Crystal & Case & Functional & Remark & Shortest bond from adsorbate Br to surface Hf [Å] & Shortest bond from adsorbate Si to surface O [Å] & d_min(H···Br) for O-H···Br hydrogen bonds donated by the surface [Å] & Largest change in d(Br–Si) from the free to the adsorbed molecule [Å] \\
\hline
SiBr4 adsorbed on OH-terminated amorphous HfO2 (6.7 OH nm⁻²) & associative (non-dissociative) adsorption at 0.84 nm⁻² & r²SCAN+rVV10 & one small patch, and a learned potential made the glass; at best metastable, as a reacted form is lower in r2SCAN+rVV10 & 2.87 & 1.78 & 2.31 & 0.308 \\